Computed values

r²SCAN molecular dynamics gives the recoil ejection of SiH3 from the surface of Si(110), with one H on each top Si atom, then modified (added H: 9.6 per nm²) (kick along the outward normal to the group SiH3 as a whole, which has 1 Si-Si bond to the surface and whose Si lies 2.44 Å below the highest atom, 1.25 nm² cell at 0 K, one trajectory after a recoil of 8.292 eV) a restoring force on SiH3 at 118.01 fs of 0.63 eV/Å and a restoring force on SiH3 at 131.8 fs of 0.35 eV/Å.